Calculated properties

We ran r2SCAN on Fe5Al6 [Immm] and found that its enthalpy of formation is -0.20 eV per atom.
We ran r2SCAN on WRh [Pmma] and found that its modulus of elasticity in shear is 153 GPa and its modulus of elasticity is 395 GPa.
When Pr4Cu2O7 [C2/m] is calculated with BSE on r2SCAN, the X-ray linear dichroism (XLD) at the oxygen K edge is 3.19 Mb and the energy of the first O K-edge peak below the conduction band minimum (BSE) is 0.1 eV.
When the (310) surface of IrO2 [P42/mnm] is calculated with r2SCAN, the work function Φ is 5.81 eV.
When AgGa5Te8 [P-42m] is calculated with r2SCAN+rVV10, the net spin moment is 0.00 μ_B/atom.
We ran phonons at Γ and the response to a field (r2SCAN+rVV10) on CaPb3Te4 [Cmmm] and found that its static dielectric constant used in AMSET is 84.3 and its effective polar-mode energy Epo is 14 meV.
We ran r2SCAN+rVV10 on the (010) surface of SiSe [Cmc21] and found that its E_surf is 0.14 J/m².
We ran r2SCAN on the Y2Zr3Si4(221) surface [P4_12_12] and found that its E_surf is 1.72 J/m².
When CaAgPO4 [Cmcm] is calculated with HSE06, the highest principal lattice thermal conductivity at room temperature from the Peierls–Boltzmann equation with the HSE06 hybrid functional is 3.03 W m-1 K-1.
We ran r2SCAN on LaNiAl6 [P4/mmm] and found that its net spin moment is 0.00 μ_B/atom.
We ran HSE06 with independent particles on K2PdF5 [P4/mmm] and found that its Abbe number νd calculated with HSE06 bands is 2.4, its HSE06 high-frequency dielectric constant in the independent-particle approximation is 2.74 and its α at 193 nm based on the HSE06 electronic structure is 35.45 per μm.
We ran r2SCANh on Sc2Ti2O7 [P-1] and found that its calculated bandgap is 4.12 eV.